Task: estimate the r2SCAN meta-GGA result for a substitutional copper impurity at the cobalt site (Cu_Co) in tetragonal CrCoPt2 (P4/mmm, no. 123) (on 1 of 8 sublattice sites).
Answer: lattice parameter a 3.884 Å, lattice parameter c 3.700 Å, average distance from the dopant site to its 12 nearest neighbors 2.706 Å and change in average atomic volume 0.472 %

Q: What does r2SCAN meta-GGA give for Nb substituting for Cu in CuAlTe2 (I-42d) (1 in 8)?
A: The lattice parameter a is 6.116 Å, the lattice parameter c is 11.97 Å, the average distance from the dopant site to its 4 nearest neighbors is 2.777 Å and the change in average atomic volume is 2.036 %.

Q: What does r2SCAN meta-GGA give for a substitutional hafnium impurity at the titanium site (Hf_Ti) (site 3 of 3) in rhombohedral CrTi3TaC5 (R3m, no. 160) (on 1 of 12 sublattice sites)?
A: The lattice parameter a is 3.093 Å, the lattice parameter c is 37.15 Å, the average distance from the dopant site to its 6 nearest neighbors is 2.233 Å and the change in average atomic volume is 1.221 %.

Task: estimate the r2SCAN meta-GGA result for a substitutional copper impurity at the nickel site (Cu_Ni) (site 2 of 3) in orthorhombic Sr2Ni4Ga3Sn (C222, no. 21) (on 1 of 12 sublattice sites).
Answer: lattice parameter a 6.091 Å, lattice constant b 6.156 Å, lattice parameter c 9.836 Å, average distance from the dopant site to its 4 nearest neighbors 2.473 Å and change in average atomic volume 0.567 %

Q: What does r2SCAN meta-GGA give for a substitutional indium impurity at the silver site (In_Ag) (7-fold site) in rhombohedral LaAg8Te6 (R-3, no. 148) (on 1 of 16 sublattice sites)?
A: The lattice parameter a is 7.897 Å, the lattice parameter c is 23.09 Å, the average distance from the dopant site to its 7 nearest neighbors is 3.240 Å and the change in average atomic volume is 1.288 %.

Task: estimate the HSE06 hybrid DFT result for monoclinic KLiCd3O4 (Cm, no. 8).
Answer: lattice parameter a 11.85 Å, lattice constant b 3.615 Å, lattice parameter c 8.636 Å and lattice parameter β (conventional cell) 132.5 deg

Task: estimate the r2SCAN meta-GGA result for rhombohedral La8As3P3N (R-3m, no. 166).
Answer: lattice parameter a 8.506 Å and lattice parameter c 21.02 Å

Task: estimate the r2SCAN meta-GGA result for a substitutional sulfur impurity at the boron site (S_B) (next to 2 B) in orthorhombic W3RhB3 (Cmcm, no. 63) (on 1 of 18 sublattice sites).
Answer: lattice parameter a 3.220 Å, lattice constant b 8.654 Å, lattice parameter c 11.12 Å, average distance from the dopant site to its 2 nearest neighbors 2.131 Å and change in average atomic volume 1.384 %

Q: What does r2SCAN meta-GGA give for a substitutional phosphorus impurity at the tellurium site (P_Te) (next to 4 Hg) in tetragonal Hg2ZnTe3 (I-4m2, no. 119) (on 1 of 15 sublattice sites)?
A: The lattice parameter a is 4.485 Å, the lattice parameter c is 19.21 Å, the average distance from the dopant site to its 4 nearest neighbors is 2.469 Å and the change in average atomic volume is -2.512 %.

Task: estimate the r2SCAN meta-GGA result for Pd substituting for Cu in Sc3Cu2Zn (P4/mmm) (25% Pd).
Answer: lattice parameter a 3.288 Å, lattice parameter c 9.825 Å, average distance from the dopant site to its 8 nearest neighbors 2.837 Å and change in average atomic volume 0.906 %

Q: What does r²SCAN+D3(BJ) give for triclinic ScSbSe2Te (P1, no. 1)?
A: The lattice parameter a is 3.998 Å, the lattice constant b is 7.005 Å and the lattice parameter c is 10.09 Å.

Q: What does DFT (PBEsol) give for tetragonal K2NiBr5 (I4mm, no. 107)?
A: The lattice parameter a is 7.408 Å and the lattice parameter c is 8.924 Å.

Task: estimate the r2SCAN meta-GGA result for Ir substituting for In in rock-salt InP (Fm-3m) (12.5% Ir).
Answer: lattice parameter a 5.448 Å, average distance from the dopant site to its 6 nearest neighbors 2.436 Å and change in average atomic volume -2.553 %

Q: What does r2SCAN meta-GGA give for Ge substituting for Si (site 1 of 3) in Sr2Pt3GaSi4 (C222) (1 in 12)?
A: The lattice parameter a is 6.050 Å, the lattice constant b is 6.073 Å, the lattice parameter c is 10.14 Å, the average distance from the dopant site to its 4 nearest neighbors is 2.515 Å and the change in average atomic volume is 0.618 %.

Task: estimate the DFT (PBEsol) result for tetragonal GeSc2Te4 (I-4, no. 82).
Answer: lattice parameter a 6.262 Å, lattice parameter c 12.46 Å, ρ 4.574 g cm⁻³, average nearest-neighbour interatomic distance 2.782 Å and mean Sc–neighbor distance (4 nearest neighbors) 2.778 Å

Q: What does r2SCAN meta-GGA give for β1-Ni3Si?
A: The lattice parameter a is 3.466 Å, the ρ is 8.141 g cm⁻³, the average nearest-neighbour interatomic distance is 2.451 Å and the mean Si–neighbor distance (12 nearest neighbors) is 2.451 Å.
In the lab, it shows a = 3.5 Å (L1_2) and a density of 7.91 g/cm³ (X-ray).